crystal; space group; case; method; remark; vacuum work function [eV]
Sc8Ta (0 0 1) surface; I4/mmm, No. 139; 4.5 Å film; r2SCAN; -; 3.02
half-Heusler TiRhSb; F-43m; (110) surface, 6.4 Å film; BEEF-vdW; -; 4.38
Ni3Ti-type ZrPt3 (0001) surface; -; 16.2 Å film; HSE06; -; 5.01
Ta5Fe (1 0 1) surface; P4/mmm, No. 123; 12.1 Å film; MS-B86bl; -; 3.55
NiAu2; -; film, in (001) orientation,, about 13 Å thick; LDA; -; 5.20
Cr2Rh3Zn (1 0 1) surface; P4/mmm, No. 123; 11.3 Å film; PBEsol; doubtful; 4.44
AuSnBi; F-43m; (110) surface, 12.1 Å film; HSE06; -; 4.23
SrZn2AlSi (1 0 0) surface; I4mm, No. 107; 8.5 Å film; r2SCAN; -; 3.54
Ni3Ge2 (0001) surface; R-3m, No. 166; 6.1 Å film; PBEsol; -; 4.78
Sr2Pt2In (0 1 0) surface; C2/c, No. 15; 11.9 Å film; PBEsol; -; 3.06
Co2PtNi2 (1 1 0) surface; I4/mmm, No. 139; 7.3 Å film; r2SCAN; -; 4.86
AuCu2Sn4 (0001) surface; R-3m, No. 166; 8.9 Å film; r2SCAN+D3(BJ); -; 4.46
Sc2ZrGa2; -; film, in (101) orientation,, about 12 Å thick (on the ordered crystal's own axes), with Al for the outermost Ga; HSE06; -; 3.50
Sc3AsTe (0 1 0) surface; P21/m, No. 11; 5.9 Å film; r2SCAN; -; 3.34
MnCo2Al3 (1 1 0) surface; P4/mmm, No. 123; 4.0 Å film; HSE06; doubtful; 4.33
Ba4LaO5; I4; (100) surface, 8.5 Å film; r2SCAN; -; 2.43
Fe5Pt3PdNi (1 1 0) surface; P4mm, No. 99; 5.6 Å film; PBEsol; -; 4.99
LaAgPb (11-20) surface; P63mc, No. 186; 9.7 Å film; HSE06; -; 3.38
Cu2GaAsSe4 (1 0 0) surface; I-42m, No. 121; 11.4 Å film; HSE06; -; 5.98
MgCo5Ga4 (1 1 0) surface; P4/mmm, No. 123; 8.1 Å film; PBEsol; -; 4.67
CoPt3Cu2; Pmm2; (110) surface, 4.3 Å film; PBEsol; -; 5.44
Mg3Sc4Hf; P4/mmm; (110) surface, 6.8 Å film; PBEsol; -; 3.39
LaPSe (0 1 0) surface; Pnma, No. 62; 11.6 Å film; LDA; -; 4.32
RuIr2Co2; R-3m; (10-11) surface, 9.1 Å film; PBEsol; -; 5.03